Computed values

- Zr5Ga (Cmmm): r²SCAN optical absorption per unit volume of a small spherical particle in water between 400 and 700 nm 14 μm²/μm³, optical absorption per unit volume of a small spherical particle in water between 700 and 1350 nm 3.9 μm²/μm³
- Ca3Pd3Zn2 (Cmcm): r²SCAN optical absorption per unit volume of a small spherical particle in water between 400 and 700 nm 30 μm²/μm³, optical absorption per unit volume of a small spherical particle in water between 700 and 1350 nm 5.0 μm²/μm³
- LaAu2Si2 (I4/mmm): r²SCAN optical absorption per unit volume of a small spherical particle in water between 400 and 700 nm 13 μm²/μm³, optical absorption per unit volume of a small spherical particle in water between 700 and 1350 nm 6.5 μm²/μm³
- CaCrRuP2 (I-4m2): r²SCAN optical absorption per unit volume of a small spherical particle in water between 400 and 700 nm 15 μm²/μm³, optical absorption per unit volume of a small spherical particle in water between 700 and 1350 nm 6.0 μm²/μm³